First-principles data

| Compound | Symmetry | System | Theory | Average DOS within approximately ±0.4 eV of the Fermi level [states/eV per atom] | Strain energy per atom [meV/atom] | Mean biaxial stress (tension positive) [GPa] |
|---|---|---|---|---|---|---|
| VW$_4$Si$_{10}$ | I4/mmm, No. 139 | (100) in-plane biaxial strain of -1% | DFT-PBE | 0.209 | 3.837 | -4.554 |